monoclinic ordered Ge0.5Si0.5O2 (P2_1) by GGA-PBEsol -> volume 14.7 Å3/atom
rhombohedral In4NPAs2(11-20) slab (R3m), 6.1 Å film by GGA-PBEsol -> calculated minimum direct band gap 0.662 eV
hexagonal FeTe(11-20) slab (P6_3/mmc), 8.0 Å film by DFT-LDA -> calculated energy band gap 0.00 eV
cubic Al2Ru(110) slab (Fm-3m), 10.2 Å film by SCAN -> DOS near E_F (about ±0.2 eV) 0.424 states/eV per atom
As2S3, sheet by WC -> electron affinity 3.76 eV
tetragonal FeCu (P4/mmm) by GGA-PBEsol -> volume 11.3 Å3/atom
tetragonal YSc3InN5(110) slab (I4mm), 4.6 Å film by GGA-PBEsol -> E_vac − E_VBM 3.30 eV
D023 ZrAl3(100) slab (I4/mmm), 8.0 Å film by r²SCAN -> DOS near E_F (about ±0.2 eV) 0.493 states/eV per atom
hexagonal CoCu(11-20) slab (P-6m2), 5.0 Å film by GGA-PBE -> work function 4.42 eV
Be3ZnS2Te2 (R3m) by PET-OMat-S+D3(BJ) (machine-learned potential) -> G_Hill 42.44 GPa, Young's modulus (Voigt–Reuss–Hill average) 106.3 GPa, stiffness matrix element C11 132.8 GPa, stiffness matrix element C12 44.09 GPa, stiffness matrix element C13 34.20 GPa, stiffness matrix element C33 154.8 GPa
rhombohedral ordered Mg0.5Zn0.5Se (R3m) by SevenNet-0 (machine-learned potential) -> G_Hill 19.62 GPa, Young's modulus (Voigt–Reuss–Hill average) 52.12 GPa, stiffness matrix element C11 80.76 GPa, stiffness matrix element C12 36.55 GPa, stiffness matrix element C13 31.92 GPa, stiffness matrix element C33 93.35 GPa
cubic MgLiSn(110) slab (F-43m), 9.0 Å film by GGA-PBEsol -> DOS near E_F (about ±0.2 eV) 0.572 states/eV per atom